Within DFT-PBEsol, LaIrGe3 (space group I4mm) (+2% biaxial strain in the (001) plane) is found to have a near-Fermi-level density of states (DOS, window half-width ≈ 0.2 eV) of 0.336 states/eV per atom, a total energy per atom referenced to zero strain of 8.772 meV atom⁻¹ and an average in-plane normal stress (+ tensile, − compressive) of 3.546 GPa.

Within DFT-PBEsol, bcc copper is found to have a mass per unit volume of 9.260 g/cm^3, a mean nearest-neighbour (NN) spacing of 2.455 Å, an a of 2.835 Å and an average Cu-site bond length (8 nearest neighbors) of 2.455 Å. As measured, Cu (Fm-3m) has a density of 8960 kg/m³ (at STP).

Within DFT-PBEsol, a nanosheet of gallium monosulfide (GaS) (+6% uniaxial strain in its plane, at right angles to a shortest lattice vector) (remark: without LO-TO splitting) is found to have a highest Γ-point phonon frequency of 345 cm⁻¹.

CsRbBr2 (space group R-3m) was studied in PET-MAD-S 1.6 (machine-learned potential), where its ΔH_f equals -2.11 eV per atom.